Computed values

Co4Pd3 [R-3m]; SevenNet-l3i5 (machine-learned potential) (remark: without LO-TO splitting); highest optical phonon frequency at Γ 295 cm-1
RbTlHg2Sb2 [P-3m1]; GGA-PBEsol (remark: without LO-TO splitting); highest optical phonon frequency at Γ 133 cm-1
MoPtAgAl [F-43m]; HSE (remark: without LO-TO splitting); highest optical phonon frequency at Γ 244 cm-1
CrRu5 [Cmmm]; MACE-MPA-0 (machine-learned potential) (remark: without LO-TO splitting); highest optical phonon frequency at Γ 207 cm-1
CaYCo2Si [Imm2]; HSE (remark: without LO-TO splitting); highest optical phonon frequency at Γ 427 cm-1
MgAs2O6 [P-421m]; SevenNet-0 (machine-learned potential) (remark: without LO-TO splitting); highest optical phonon frequency at Γ 863 cm-1
Ge5SSe3Te [I4mm]; MACE-MPA-0 (machine-learned potential) (remark: without LO-TO splitting); highest optical phonon frequency at Γ 240 cm-1
URhGa5 [P4/mmm], under uniaxial strain of +0.8% in the [100] direction; GGA-PBEsol (remark: without LO-TO splitting); highest optical phonon frequency at Γ 256 cm-1
TiZnSn [P63/mmc]; MACE-MPA-0 (machine-learned potential) (remark: without LO-TO splitting); highest optical phonon frequency at Γ 203 cm-1
Ta3PdPt2 [P4/mmm]; GGA-PBEsol (remark: without LO-TO splitting); highest optical phonon frequency at Γ 186 cm-1
LiBa2RuO6 [Fm-3m]; GGA-PBEsol (remark: without LO-TO splitting); highest optical phonon frequency at Γ 714 cm-1
Sr3Fe2PbO9 [P-3m1]; PET-OMat-S (machine-learned potential) (remark: without LO-TO splitting); highest optical phonon frequency at Γ 669 cm-1
Ti3Co2Cu2Al [Pmm2]; PET-OMat-S (machine-learned potential) (remark: without LO-TO splitting); highest optical phonon frequency at Γ 302 cm-1
SrAu4Sn [F-43m]; PET-OMat-S (machine-learned potential) (remark: without LO-TO splitting); highest optical phonon frequency at Γ 168 cm-1
Y4Ni4Ga [C2/m]; GGA-PBEsol (remark: without LO-TO splitting); highest optical phonon frequency at Γ 246 cm-1
RuIrNi2Cu8 [I4/mmm]; GGA-PBEsol (remark: without LO-TO splitting); highest optical phonon frequency at Γ 276 cm-1
La2Pt3Pd4 [Fmmm]; GGA-PBEsol (remark: without LO-TO splitting); highest optical phonon frequency at Γ 233 cm-1
Ta3Ga4 [Immm]; PET-OMat-S (machine-learned potential) (remark: without LO-TO splitting); highest optical phonon frequency at Γ 252 cm-1
K2TaNbO6 [Cm], under uniaxial strain of -1% in the [001] direction; GGA-PBEsol (remark: without LO-TO splitting); highest optical phonon frequency at Γ 845 cm-1
Rb3CrO4 [I-42m]; CHGNet 0.3.0 (machine-learned potential) (remark: without LO-TO splitting); highest optical phonon frequency at Γ 823 cm-1
Rh2CoAl3 [Cmmm]; SevenNet-0 (machine-learned potential) (remark: without LO-TO splitting); highest optical phonon frequency at Γ 308 cm-1
KClF6 [R-3m]; BLYP+D3 (remark: without LO-TO splitting); highest optical phonon frequency at Γ 621 cm-1
tetragonal CHN [I4mm], at 1 GPa; rVV10 (remark: without LO-TO splitting); highest optical phonon frequency at Γ 3133 cm-1
B1 TlCl, (110) in-plane biaxial strain of -2%; GGA-PBEsol (remark: without LO-TO splitting); highest optical phonon frequency at Γ 94 cm-1; vs lab value: unstrained TlCl (Pm-3m): zone-centre TO phonon = 63 cm⁻¹ (infrared reflectivity oscillator fit)